{"formula": "RbPaNpO6", "sg": "Imma", "xc": "r²SCAN", "6d-projected electron count per Np site in the occupied bands": 1.6, "occupied Np 6d band center relative to the valence band maximum [eV]": -3.54, "5f-projected electron count per Np site in the occupied bands": 3.6, "occupied Np 5f band center relative to the valence band maximum [eV]": -1.63, "2p-projected electron count per O site in the occupied bands": 4.5, "occupied O 2p band center relative to the valence band maximum [eV]": -2.40}
{"formula": "monoclinic CuNi₂Te₃", "sg": "P2₁/m", "xc": "r2SCAN+rVV10", "computed band gap including spin-orbit coupling [eV]": 0.00}
{"formula": "monoclinic Ag₂CrO₂(PO₄)", "sg": "C2/m", "xc": "r2SCAN+U", "4d-projected electron count per Ag site in the occupied bands": 9.8, "occupied Ag 4d band center relative to the valence band maximum [eV]": -2.11, "3d-projected electron count per Cr site in the occupied bands": 3.9, "occupied Cr 3d band center relative to the valence band maximum [eV]": -4.42, "3p-projected electron count per P site in the occupied bands": 1.0, "occupied P 3p band center relative to the valence band maximum [eV]": -6.44}
{"formula": "trigonal Au₂ZnGa₂", "sg": "P3̄m1", "xc": "r²SCAN", "resistivity–mean free path product along the worst axis [×10⁻¹⁶ Ω m²]": 14.4}
{"formula": "orthorhombic Ag₂PuCl₆", "sg": "Pnnm", "xc": "r2SCAN+U", "Ag local moment [μ_B]": -0.03, "Pu local moment [μ_B]": 3.97}
{"formula": "PdAg2F", "sg": "P-6m2", "xc": "r²SCAN", "lightness in the CIE L*a*b* color space": 68, "CIELAB red-green coordinate a*": 2, "b*": 8, "C* value in CIELAB color space": 8}
{"formula": "ScSeS", "sg": "C2/m", "xc": "r²SCAN", "elastic modulus c11 [GPa]": 59.9, "elastic modulus c12 [GPa]": 19.7, "elastic modulus c13 [GPa]": 24.7, "elastic modulus c22 [GPa]": 107, "elastic modulus c23 [GPa]": 21.6, "elastic modulus c33 [GPa]": 177}
{"formula": "monoclinic Cs₃Co₂F₉", "sg": "C2/c", "xc": "HSE06", "computed direct band gap [eV]": 3.96}
{"formula": "Y6Si2TeSe3", "sg": "C2/m", "xc": "r2SCAN+rVV10", "Y-4d N(E_F) per eV per Y atom": 0.47, "Si-3p N(E_F) per eV per Si atom": 0.095, "Te-5s N(E_F) per eV per Te atom": 0.003, "Te-5p N(E_F) per eV per Te atom": 0.076, "Se-4p N(E_F) per eV per Se atom": 0.053}
{"formula": "IrSbSe", "sg": "P21/c", "xc": "HSE06", "computed direct band gap [eV]": 1.44, "computed band gap including spin-orbit coupling [eV]": 0.86, "computed SOC-corrected minimum direct gap [eV]": 1.32}
{"formula": "monoclinic TlGa(SeO₄)₂", "sg": "C2/m", "xc": "r²SCAN", "m*_h (14° off [101̄]) [m_e]": 2.9, "effective hole mass parallel to b [m_e]": 3.2, "m*_h (14° off [101]) [m_e]": 21}
{"formula": "hexagonal NH₄VBr₃", "sg": "P6₃", "xc": "r2SCAN+U+rVV10", "computed direct band gap [eV]": 3.18}
{"formula": "CsSrMnS4", "sg": "P21/m", "xc": "r2SCAN+rVV10", "effective mass of electrons at an angle of 6° to the crystallographic a axis [m_e]": 0.84, "electron effective mass m_e* along the b direction [m_e]": 1.0, "m_e* (6° from c*) [m_e]": 7.0}
{"formula": "Ag2PdCl5", "sg": "Cmcm", "xc": "r2SCAN+rVV10", "lightness in the CIE L*a*b* color space": 59, "CIELAB red-green coordinate a*": 8, "b*": 9, "C* value in CIELAB color space": 12}
{"formula": "orthorhombic V₄MoCr₃", "sg": "Pmmm", "xc": "r²SCAN", "elastic modulus c44 [GPa]": 106, "elastic modulus c55 [GPa]": 46.6, "elastic modulus c66 [GPa]": 57.2}
{"formula": "cubic PtCuZnGa", "sg": "F4̄3m", "xc": "r²SCAN", "volume-specific absorption cross-section σ_abs/V of a small sphere in H₂O (400–700 nm) [μm²/μm³]": 28, "volume-specific absorption cross-section σ_abs/V of a small sphere in H₂O (700–1350 nm) [μm²/μm³]": 1.2}
{"formula": "trigonal Ca₂Pd₁₂As₇", "sg": "P3̄", "xc": "r²SCAN", "EFG V_zz (Ca) [×10²¹ V/m²]": -0.24, "η_Q(Ca)": 0.00, "magnitude of C_Q(Ca) [MHz]": 0.234, "highest NQR transition frequency for Ca [MHz]": 0.050}
{"formula": "orthorhombic Mg₆CuSi", "sg": "Amm2", "xc": "r²SCAN", "lightness in the CIE L*a*b* color space": 87, "CIELAB red-green coordinate a*": 3, "b*": -5, "C* value in CIELAB color space": 6}
{"formula": "Nd2Zr2O5S2", "sg": "I4/mmm", "xc": "r²SCAN", "electron band mass [m_e]": 0.61}
{"formula": "Cs3BaCd2Cl9", "sg": "P-3m1", "xc": "r2SCAN+rVV10 shifted to the HSE06 gap", "static index of refraction (electronic only)": 1.71, "high-frequency dielectric constant ε_∞": 2.93, "refractive index at 589 nm": 1.74, "long-wavelength refractive-index anisotropy": 0.005, "Δn(589 nm)": 0.006, "constringence": 38}
{"formula": "tetragonal RbBrCl", "sg": "I4/mmm", "xc": "r2SCAN+rVV10", "volume per atom [Å³ per atom]": 35}
{"formula": "tetragonal Zr₂CrCoIr₂Al₂", "sg": "P4̄m2", "case": "iridium-193 Mössbauer spectra", "xc": "r²SCAN", "average Mössbauer isomer shift (IS) referenced to iridium metal [mm/s]": 0.83}
{"formula": "cubic FeCoRuAl", "sg": "F4̄3m", "xc": "r²SCAN", "Fermi-level density of states [per eV per atom]": 0.58}
{"formula": "orthorhombic SrSn", "sg": "Pnma", "xc": "r²SCAN", "interband imaginary permittivity ε″ at 0.5 eV": 5.2, "interband imaginary permittivity ε″ at 0.75 eV": 7.0, "interband imaginary permittivity ε″ at 1 eV": 8.5, "interband imaginary permittivity ε″ at 1.25 eV": 6.9, "interband imaginary permittivity ε″ at 1.5 eV": 6.2, "interband imaginary permittivity ε″ at 2 eV": 22}